According to RPBE, Sn at the Σ3 (111)[1-10] symmetric tilt grain boundary in bcc W (one solute atom per 0.70 nm²) (remark: the same calculation in r2SCAN missed its lab check) has a segregation energy at the most stable site, relative to a substitutional site in bulk W (negative = favorable segregation) of -1.54 eV.